Computed values

- amorphous InGaZnO4 with 6.9 OH per nm², Cl atom (bonded to B; accepting 2 H bonds from O) of intact adsorbed BCl3, coverage 0.86 per nm²: HSE06 ΔSCF on r2SCAN+rVV10 geometries (remark: not checked against measurements; one small patch, and a learned potential made the glass; the surface is metastable, as it has a lower form; a bond of the surface opens) Cl 2p3/2 binding energy shift relative to Cl bonded to B in gas-phase BCl3 -2.75 eV
- Si(100)-(2×1), with one H on each dimer atom, Cl atom (bonded to Nb; Cl-Nb 2.26 Å) of intact adsorbed NbCl5, coverage 0.85 per nm²: HSE06 ΔSCF on r2SCAN+rVV10 geometries (remark: not checked against measurements; less sure, as electrons probably drifted into a level that the hole pulls down) Cl 2p3/2 core-level binding energy shift ΔEB referenced to Cl in the 2.27 Å Cl–Nb bond of the free NbCl5 molecule -1.69 eV
- bare Ir(111) slab, Cl atom (in CH3Cl2Si; bonded to Si, and to Ir of the surface) of reacted SiMeCl3 (split into CH3Cl2Si (on Ir) and Cl (on Ir)), adsorbate coverage of 0.98 per nm²: RPBE ΔSCF on r2SCAN+rVV10 geometries (remark: not checked against measurements; other products may be lower) core-level Cl 2p3/2 binding-energy shift (relative to Cl bonded to Si in gaseous SiMeCl3, after adding the adsorbate-free surface's work function) -1.99 eV
- amorphous SiO2 with a surface OH density of 4.1 nm⁻², Cl atom (bonded to Mo; one of 4 alike) of intact adsorbed MoOCl4, adsorbate coverage of 0.69 per nm²: r2SCAN ΔSCF on r2SCAN+rVV10 geometries (remark: not checked against measurements; one small patch, and a learned potential made the glass; the surface is metastable, as it has a lower form) Cl 2p3/2 binding energy shift relative to Cl bonded to Mo in gas-phase MoOCl4 -1.01 eV, Cl 2p3/2 BE shift, initial-state part (reference: Cl bonded to Mo in gas-phase MoOCl4) -0.35 eV, final-state component ΔE_final of the Cl 2p3/2 shift from Cl bonded to Mo in MoOCl4 gas -0.66 eV
- F-terminated m-HfO2(-111) (18.3 F nm⁻²), Cl atom (bonded to Si, and to Hf of the surface) of intact adsorbed SiMe3Cl, adsorbate coverage of 0.76 per nm²: HSE06 ΔSCF on r2SCAN+rVV10 geometries (remark: not checked against measurements; the surface is metastable, as it has a lower form; a bond of the surface opens) Cl 2p3/2 core-electron binding energy (CEBE) shift referenced to Cl attached to Si in an isolated Si(CH3)3Cl molecule 1.56 eV
- bare RuAl(110) surface, Cl atom (bonded to Al and 2 Ru of the surface) of reacted AlMe2Cl (split into C2H6Al (on Ru) and Cl (on Al and Ru)), adsorbate coverage of 1.00 per nm²: r2SCAN ΔSCF on r2SCAN+rVV10 geometries (remark: not checked against measurements; other products may be lower) core-level Cl 2p3/2 binding-energy shift (relative to Cl bonded to Al in gaseous AlMe2Cl, after adding the adsorbate-free surface's work function) -1.75 eV, initial-state part of the Cl 2p3/2 shift (relative to Cl bonded to Al in gaseous AlMe2Cl, after adding the adsorbate-free surface's work function) 1.61 eV, final-state (screening) part of the Cl 2p3/2 shift (relative to Cl bonded to Al in gaseous AlMe2Cl, after adding the adsorbate-free surface's work function) -3.36 eV
- bare Mo(110) slab, Cl atom (in Cl3Ti; bonded to Ti, and to 2 Mo of the surface; Cl-Ti 2.48 Å, Cl-surface Mo 2.61 Å) of the adsorbed product of the step TiCl4 → TiCl3* + Cl*, adsorbate coverage of 0.89 per nm²: PBEsol ΔSCF on r2SCAN+rVV10 geometries (remark: not checked against measurements; the product may have lower forms) Cl 2p3/2 binding energy plus the adsorbate-free surface's work function minus the 2p3/2 binding energy of Cl bonded to Ti in gaseous TiCl4 -1.62 eV
- pristine am-Al2O3 surface, Cl atom (bonded to Hf; Cl-Hf 2.35 Å) of intact adsorbed HfCl4, adsorbate coverage of 0.90 per nm²: HSE06 ΔSCF on r2SCAN+rVV10 geometries (remark: not checked against measurements; one small patch, and a learned potential made the glass; at best metastable, as a reacted form is lower) Cl 2p3/2 binding energy shift relative to Cl bonded to Hf in gas-phase HfCl4 -2.04 eV
- bare Ru(0001) slab, Cl atom (bonded to Mo) of intact adsorbed MoCl5, adsorbate coverage of 0.99 per nm²: PBEsol ΔSCF on r2SCAN+rVV10 geometries (remark: not checked against measurements; a charge-transfer final state, so the main line may lie higher) Cl 2p3/2 binding energy plus the adsorbate-free surface's work function minus the 2p3/2 binding energy of Cl bonded to H in gaseous HCl -4.83 eV